DFT results

[r2SCAN on r2SCAN+rVV10 geometries] hydroxylated monoclinic HfO2(001) surface (7.6 bridging OH/nm²), surface Hf atom (bonded to 6 O, and to O of the adsorbate; 1.0 Å below the adsorbate-free surface's top heavy atom) beside the adsorbed product of the step O-H* + O-MoO2Cl* → (O)2MoO2* + HCl (earlier: MoO2Cl2 binds at O-H and loses Cl as HCl), adsorption density 0.95 nm⁻² (remark: the product may have lower forms): ground-state q_Bader(Hf) = 2.64 e, final-state partial charge on Hf from Bader analysis, including the charge of the core hole = 2.79 e